Calculated properties

Calculations on the gas-phase dissociation SiF(OMe)2⁺ → SiF(OMe) + OCH3⁺ (rearranged) with ωB97M-V//ωB97X-D3(BJ) (remark: not checked against measurements) yield a dissociation energy at 0 K of 2.98 eV.
Calculations on Mn at the Σ9 (221)[11̄0] symmetric tilt grain boundary in fcc Ir (replacing Ir, 4.51 solute atoms per nm²) with r2SCAN + Landauer transport (remark: this method missed its lab check on pure metals' clean boundaries; what a magnetic solute adds depends strongly on the functional; may not be converged) yield a specific resistance of one spin channel alone (spin up) of 1.53 fΩ m² and a specific resistance of one spin channel alone (spin down) of 1.94 fΩ m².
Calculations on O substituting for N at the 180° domain wall on (101̄0) in wurtzite AlN (IDB*-type zigzag wall, +4% biaxial c-plane strain, defect charge +1, wall area per defect 94 Å², migration under a flat-wall constraint) with r2SCAN on r2SCAN+rVV10 geometries (remark: not checked against measurements) yield a barrier for the same area of wall without the defect of 2.039 eV.
With PBE0-D3(BJ)//ωB97X-D3(BJ), we obtain for the gas-phase dissociative ionization e⁻ + P(iPr)Cl2 → PCl2⁺ + iPr + 2 e⁻ (remark: not checked against measurements) a thermochemical threshold energy at 0 K of 11.36 eV.
Calculations on Si₂H₆ adsorbed on AlN(0001) with NH₂ on 3/4 of the top Al atoms and NH₃ on the remaining 1/4 (molecular adsorbate, areal density 1.00 nm⁻²) with r2SCAN+rVV10 (remark: not checked against measurements; the slab has an unscreened polarization field) yield an adsorption energy (negative if bound) of -0.33 eV.
With rev-vdW-DF2, we obtain for atomic I adlayer on Al/Rh-terminated RhAl(110) (in-plane cell area 1.01 nm²) a work function (6.9 per nm²) of 5.21 eV, a mean Bader charge per adsorbate (6.9 per nm²) of -0.39 e, a work function (7.9 per nm²) of 4.93 eV and a mean Bader charge per adsorbate (7.9 per nm²) of -0.40 e.
With RPBE//r2SCAN+rVV10, we obtain for the reaction O-H* + HfCl4 → O-HfCl3* + HCl (first ligand exchange) on OH-covered wurtzite ZnO(0001) with 5.6 bridging OH groups per nm² (A = 1.08 nm² per surface cell) (remark: not checked against measurements; the polar slab has an unscreened field) a reaction energy (from the separated reactants to the separated products) of -0.82 eV and a reaction energy (from the separated reactants to the separated products, at the best site found) of -1.36 eV.
Calculations on the reaction N-H* + SiH2(NEt2)2 → N-SiH(NEt2)2* + H2 (SiH2(NEt2)2 = bis(diethylamino)silane) on amorphous Si₃N₄ film surface with NH₂ and NH site densities of 4.3 and 4.3 nm⁻², respectively (A = 2.33 nm² per cell) with optB88-vdW//r2SCAN+rVV10 (remark: r2SCAN+rVV10 missed its lab check on barriers; its edge-sharing tetrahedra may be unusually reactive; one patch of a glass that a learned potential made; the slab has a lower form) yield an activation barrier (from the adsorbed state) of 1.59 eV and a transition-state energy (relative to the separated reactants) of 0.47 eV.
With HSE06 ΔSCF on r2SCAN geometries, we obtain for a Ga atom (neighbours O at 1.84, 1.86 and 1.88 Å; H at 1.72 and 1.91 Å; nearest metal In at 3.02 Å; 1.72 Å from the defect) at an O vacancy holding two H (charge 0; as two H on metals; the missing O was bonded to 2 In and 2 Ga; nearest metals Ga at 1.7 Å, Ga at 2.2 Å, In at 2.4 Å, In at 2.4 Å and Zn at 3.6 Å) in amorphous phase of In-Ga-Zn-O with 4:2:3 cation stoichiometry (remark: not checked against measurements; a learned potential made the glass) a core-level Ga 2p binding-energy shift (relative to its element's mean in the defect-free film) of 0.21 eV.
Calculations on the recoil ejection of F from the surface of Si(100)-(2×1), with one H on each dimer atom, then modified (added HF: 1.7 per nm²) (kick along the outward normal to the F atom, which has 1 F-Si bond to the surface and lies 0.13 Å below the highest atom, 1.18 nm² cell at 0 K, one trajectory after a recoil of 7.781 eV) with r2SCAN molecular dynamics yield a rise of the F (at 6.26 fs) of 0.54 Å, a rise of the F (at 13.45 fs) of 1.07 Å, a rise of the F (at 20.51 fs) of 1.50 Å, a rise of the F (at 31.01 fs) of 2.03 Å, a rise of the F (at 43.01 fs) of 2.51 Å and a rise of the F (at 58.01 fs) of 3.02 Å.
With rev-vdW-DF2, we obtain for NHN* on Mo(110) a net Bader charge on the adsorbate of -1.27 e, a work function change on adsorption (one adsorbate per 1.12 nm²) of -0.27 eV and a highest harmonic wavenumber of the adsorbate of 3336 cm-1.
Calculations on wurtzite GaN with Lu on 8.33% of the cation sites (stress-free, one quasi-random Ga44Lu4N48 cell) with HSE06 (remark: the same calculation in r2SCAN+rVV10 missed its lab check) yield an optical permittivity perpendicular to c of 5.20 and an optical permittivity along c of 5.34.
With r2SCAN+rVV10, we obtain for K adatom on a free-standing 1H-WSe₂ monolayer with a V_Se2 column vacancy (top and bottom Se of the same column missing) (adatom at its adsorption site, supercell with 79 sheet atoms) a highest filled level relative to the vacuum (on the atom's side) of -3.96 eV and a lowest empty level relative to the vacuum (on the atom's side) of -3.52 eV.
With transition-state theory on optB88-vdW//r2SCAN+rVV10, we obtain for the reaction [CH3O]* + Hf(NMe2)4 → NMe2* + [CH3O]Hf(NMe2)3 (Hf(NMe2)4 = tetrakis(dimethylamido)hafnium) at a full inhibitor layer of trimethoxy(propyl)silane (bound by Si(nPr)(OMe)3 → SiC5H13O2* + CH3O*; 1.7 per nm²) on TiN(100) (clean surface) (lateral cell area 1.78 nm², under 10 Pa of gas) (remark: not checked against measurements; an unconfirmed saddle; other bonds change too; with estimated vibrations) a log10 of the reverse rate constant in s⁻¹ (250 °C) of 4.2.
Calculations on Mo on Al's site in alpha-Al2O3 [R-3c] (with the pure elements as reservoirs) with r2SCAN with HSE06 band edges (remark: not checked against measurements) yield a formation energy with Fermi level in mid gap of 5.50 eV and a most stable charge with Fermi level in mid gap of 0.00 e.
With HSE06-D3(BJ)//r2SCAN+rVV10, we obtain for the reaction Sc(acac)* + 2 F* → Sc vacancy + ScF2(acac)(g) at a top Sc atom (originally bonded to 5 F) on ScF3(100) at its fivefold site (1.62 nm² cell) (remark: not checked against measurements; the vacancy's form may be peculiar to r2SCAN+rVV10) a desorption energy of the etch product of 5.83 eV.
With ωB97M-V/SMD//B3LYP-D4, we obtain for the second transition state in the aqueous cleavage of the P-O bond of PO(OH)2-OSi(OH)3 (a cluster model of phosphosilicate glass) by HF with H3O⁺ (3 further explicit waters, etchant at 1 mol/L, its parts already together, associative path; at this point: H transfer) a P-O Wiberg bond order (bond to the leaving group) of 0.63, an intrinsic atomic orbital charge on the central P of 2.27 e and an intrinsic atomic orbital charge on the leaving O of -1.00 e.
With harmonic transition-state theory on RPBE//rev-vdW-DF2, we obtain for the reaction SiF4* → SiF3* + F* on Ru(0001) (remark: DFT didn't follow the whole path; the reactant is unbound in this method, so this means little) a log10 of the forward rate constant in s⁻¹ (200 °C) of 1.4, a log10 of the forward rate constant in s⁻¹ (300 °C) of 3.2 and a log10 of the forward rate constant in s⁻¹ (400 °C) of 4.5.
Calculations on a free pair of neutral sodium and silicon atoms (lowest electronic state found, relative to the separated-atom limit) with scalar-relativistic CCSD(T) (remark: not checked against measurements) yield an interaction energy (2.4 Å apart) of -1.189 eV.
With ωB97M-V/C-PCM//B3LYP-D4, we obtain for the aqueous cleavage of the Si-N bond of Si(OSi(OH)3)(OH)2-NHSiH3 (a cluster model of nitride with silica on it) by HF with H3O⁺ (3 more waters included explicitly, 1 mol dm⁻³ etchant with its components already associated, proceeds associatively) (remark: this method missed its lab check; the change with temperature is unreliable; ωB97M-V's Si-N barriers are far below those from measured etch rates) a log10 of the Eyring rate per bond in s⁻¹ (80 °C, 1 mol/L of preassociated etchant) of 7.6.
With HSE06, we obtain for an O vacancy in zircon-type hafnium(IV) silicate (charge -1, spin 1/2, about Cs symmetry, nucleus: Si with 4 O at 1.59 to 1.64 Å, 3.16 Å from the atom with the most spin) (remark: this charge is never the stable one; the isotropic part lacks core polarization) a principal ²⁹Si hyperfine value (smallest in size) of -23.5 MHz, a principal ²⁹Si hyperfine value (middle in size) of -24.0 MHz and a principal ²⁹Si hyperfine value (largest in size) of -29.2 MHz.
Calculations on CN on Si-terminated NbSi₂(101̄2) with rev-vdW-DF2 yield a net Bader charge on the adsorbate of -1.42 e, a work function change on adsorption (one adsorbate per 1.53 nm²) of -0.01 eV and a highest harmonic wavenumber of the adsorbate of 1461 cm-1.
With B2GP-PLYP-D3(BJ)//ωB97X-D3(BJ), we obtain for gaseous c-C4H2F4 (name: 3,3,4,4-tetrafluorocyclobutene) (remark: not checked against measurements) an adiabatic ionization energy (the cation is rearranged) of 10.44 eV and an anion vertical detachment energy of 0.80 eV.
With ωB97M-V//ωB97X-D3(BJ), we obtain for InCl(NH₃)⁺ formation from gas-phase InCl₂(NH₃) (e⁻ + InCl₂(NH₃) → InCl(NH₃)⁺ + Cl + 2e⁻) (remark: not checked against measurements) a thermochemical threshold energy at 0 K of 10.47 eV.
With HSE06 on r2SCAN geometries, we obtain for an O atom (bonded to 2 In and 1 Zn; 2.39 Å from the defect) at interstitial H (charge +1; as a hydroxyl; nearest metals Zn at 2.5 Å, Zn at 2.6 Å, In at 2.7 Å, In at 3.0 Å and Zn at 3.3 Å) in amorphous phase of In-Ga-Zn-O with 5:1:6 cation stoichiometry (remark: such values missed their lab check; a learned potential made the glass) a quadrupole coupling C_Q of ¹⁷O of 4.68 MHz.
Calculations on 3C-SiC (space group F-43m) with 1.56% of the C atoms replaced by Sn (7.6×10²⁰ cm⁻³) (without spin-orbit coupling, periodic arrangement of neutral dopant atoms, undoped bulk r2SCAN cell dimensions) with LAK on r2SCAN geometries (remark: not checked against measurements) yield a shift on doping of the lowest level into which the valence band edge splits of -0.132 eV, a spectral weight of the lowest level into which the valence band edge splits of 83 %, a shift on doping of the second-lowest level into which the valence band edge splits of 1.096 eV and a spectral weight of the second-lowest level into which the valence band edge splits of 13 %.
Calculations on α-moly disilicide [I4/mmm] with rev-vdW-DF2 yield a harmonic enthalpy of formation at 298 K of -0.448 eV/atom.
With PBEsol ΔSCF on r2SCAN+rVV10 geometries, we obtain for a Hf atom (in C6H18HfN3; bonded to 3 N, and to O of the surface) of the adsorbed product of the step O-H* + Hf(NMe2)4 → O-Hf(NMe2)3* + HNMe2 on (OH + H)/GaAs(110) (one Ga-OH bond per top Ga, one As-H bond per top As) (at a coverage of 0.74/nm²) (remark: its lab check passed, but had no case like this; the surface is metastable, as it has a lower form; its calibration, in a metal, may not carry over; the product may have lower forms; less sure for a transition metal in a compound) a core-level Hf 4f7/2 binding energy (from the vacuum level of the adsorbate-free surface, calibrated to one measured line) of 19.59 eV.
Calculations on interstitial Ru in nickel monosilicide [Pnma] with optB86b-vdW on r2SCAN geometries (remark: not checked against measurements; it pushes an atom of Ni off its site) yield a solution energy (against bulk Ru) of 0.64 eV.
Calculations on GaN, layered hexagonal, buckling suppressed by constraint, Sc dopant on 25% of cation sites (zero external stress, random alloy modelled by one Ga₃₆Sc₁₂N₄₈ SQS) with GGA-PBEsol (remark: not checked against measurements) yield an energy relative to the wurtzite phase of 248.3 meV per formula unit.
With PBE0-D3(BJ)//ωB97X-D3(BJ), we obtain for gaseous OsOF3⁻ (singlet, anion of: trifluorooxoosmium) an electronic energy of the triplet relative to the singlet of 0.12 eV.
With ωB97X-D3(BJ), we obtain for gaseous LaH(OMe)2⁺ (doublet, rearranged, cation of: hydridodimethoxolanthanum) a Hirshfeld charge on the La atom of 0.93 e and a Hirshfeld spin population on the La atom of 0.97.